Simulation summary

When the gas-phase protolysis Rh(MeCp)(chd) + HBr → Rh(chd)Br + MeCpH (MeCpH: 1-methylcyclopentadiene, chd: 1,3-cyclohexadiene) is calculated with transition-state theory with Eckart tunneling on PBE0-D3(BJ)//ωB97X-D3(BJ) (remark: the same calculation in ωB97M-V missed its lab check on rates; a lower saddle may exist), the log₁₀ of the second-order rate constant (cm³ molecule⁻¹ s⁻¹) in the infinite-pressure limit at 100 °C is -21.3, the log₁₀ of the second-order rate constant (cm³ molecule⁻¹ s⁻¹) in the infinite-pressure limit at 200 °C is -19.7, the log₁₀ of the second-order rate constant (cm³ molecule⁻¹ s⁻¹) in the infinite-pressure limit at 300 °C is -18.7 and the log₁₀ of the second-order rate constant (cm³ molecule⁻¹ s⁻¹) in the infinite-pressure limit at 400 °C is -17.9.

We ran r²SCAN+rVV10 on the reaction La-O + CH3OH → La-OCH3 + H-O of one molecule with one La-O bond in amorphous La2Si2O7 (at one 2.16 Å bond picked for a low transition state and for a low product, with the attacked La bonded to 6 O, and the leaving O to 3 La at angles of 127° and 138° to the bond) (remark: barely checked against measurements; a learned potential made the glass; other bonds change too; probably about 0.2 eV too low, to judge by coupled cluster on molecules; the search is unsure in glasses with a metal; the attacked bond doesn't fully break; the starting state may be no true minimum) and found that its Ea (from the molecule's lowest state next to the bond) is 0.76 eV.

We ran HSE06 on the vacancy–Sn complex (VSi–SnSi) in alpha-quartz SiO2 (space group P3221) (N↑ − N↓ equivalent to 0 μB at q = -2 and 1 μB at q = -3) (remark: the same atoms are lower as another defect; a lower electronic state was found; it has rearranged away from the named sites; one charge is never the lowest (negative U); an unsure charge correction; such values missed their lab check) and found that its reorganization energy in charge state -2, from the optimized geometry of charge state -3 is 5.37 eV.

When the reaction C2H5* + H* → C2H6(g) (recombinative desorption) at two bonded surface atoms (Ga-C2H5 and Sb-H) on otherwise uncovered (110) surface of GaSb (1.58 nm² supercell) is calculated with r²SCAN+rVV10, the zero-point energy correction to the activation energy is -0.04 eV and the ΔZPE of reaction (to separated products) is 0.09 eV.

When solute Ni atoms in Ta4N5 (space group I4/m) (chemical-potential range limited by precipitation of the pure elements or by vacancies forming spontaneously, without other compounds as competing phases) is calculated with optB86b-vdW on r²SCAN geometries (remark: not checked against measurements), the activation energy for interstitial diffusion at equilibrium under Ta-rich conditions, referenced to the most stable site is 6.20 eV and the activation energy for interstitial diffusion at equilibrium under N-rich conditions, referenced to the most stable site is 6.18 eV.

We ran HSE06 on r²SCAN+rVV10 geometries on antipolar orthorhombic (Pbca) Hf0.5Zr0.5O2 doped with 3.12 cat.% Ba, charge-compensated by oxygen vacancies on 1.56% of the O sites (polar-phase (001) in-plane lattice, ε∥ = +3%, this phase in its lowest-energy epitaxial orientation, single quasirandom Zr16Hf15BaO63 supercell) (remark: not checked against measurements) and found that its theoretical energy band gap (counting any defect levels) is 5.44 eV.

When the F⁻-mediated aqueous cleavage, with NH4⁺, of the Si-Si bond of SiH(OH)-Si on a cage edge, in a ten-atom silicon cluster model capped with H mimicking a (100) face (3 extra explicit H2O, [preassociated etchant] = 1 M, associative mechanism) is calculated with ωB97M-V/SMD//B3LYP-D4 (remark: this method missed its lab check), the free energy of the pre-reaction complex with respect to the isolated reactants at 25 °C is 14.7 kJ/mol, the first transition-state free energy referenced to the reactants at infinite separation (silicon–fluorine bond formation, 25 °C) is 41.8 kJ/mol, the Gibbs free energy of the first intermediate (adduct) relative to the separated reactants at 25 °C is 27.9 kJ/mol, the Gibbs free energy ΔG at 25 °C of the second transition state, in which the Si–Si bond breaks, referenced to infinitely separated reactants is 41.8 kJ/mol, the G(INT2) − G(separated reactants) at 25 °C (bond broken, new group on the center) is 32.0 kJ/mol and the TS3 free energy referenced to the free reactants (H transfer, 25 °C) is 41.6 kJ/mol.

When MoF6 adsorbed on the silicon-terminated (112) face of tetragonal MoSi2 already covered with 6.5 chlorine atoms per square nanometer (supercell area of 1.24 nm²) is calculated with optB88-vdW//rev-vdW-DF2 (remark: the same calculation in rev-vdW-DF2 missed its lab check on clean surfaces; the surface itself rearranges; the layer rearranges into a higher form than its reference, and a lower one may exist; may include a further rebuilding of the surface), the adsorption energy E_ads (negative = bound) is -1.18 eV.